We ran r2SCAN+D4 on Ga2SbSe (space group P-3m1, no. 164) and found that its magnetization M is 0.00 μB/atom.
We ran r2SCAN on VZn2Ga (space group P4/mmm) and found that its magnetization M is 0.00 μB/atom.
When RhIn31Sb32 (space group Cm, no. 8) is calculated with r2SCAN+rVV10, the magnetization M is 0.00 μB/atom.
We ran r2SCAN+rVV10 on NaCr4Tc(CO)20(C2HNF2)3(CN)F2 (space group P1, no. 1) and found that its magnetization M is 0.00 μB/atom.
We ran r2SCAN+rVV10 on HfMo2O8 (hafnium molybdate) (space group P-3m1, no. 164) and found that its magnetization M is 0.00 μB/atom.
We ran r2SCAN on Co12Zn4N3 (space group Im-3m, no. 229) and found that its magnetization M is 0.78 μB/atom.
We ran r2SCAN on Rh3Te8 (space group R-3) and found that its magnetization M is 0.00 μB/atom.
When Ta2W9Sn (space group I4/mmm, no. 139) is calculated with r2SCAN, the magnetization M is 0.00 μB/atom.